Within SOGGA11, W2Ti2GeSi7 (P4mm) is found to have a calculated energy gap of 0.00 eV.